Calculated properties

According to ωB97M-V/SMD//B3LYP-D4 with no outer waters, [Ni(C3H3NS)(H2O)5]²⁺(aq) (octahedral, triplet, ligand bound by 1 ring N; ligand, in any protonation state: thiazole) has a WBI(Ni–N_ring) of 0.23, a Ni–O_w Wiberg bond index (min) of 0.15 and a max. WBI(Ni–OH2) of 0.16.